Computed values

According to RPBE//r2SCAN+rVV10, the reaction MeSH → CH3S* + H* (MeSH = methanethiol) on clean Ru(0001) (1.01 nm² supercell) (remark: not checked against measurements) has a ΔEr for forming the adsorbed products from the non-interacting reactants of -1.99 eV.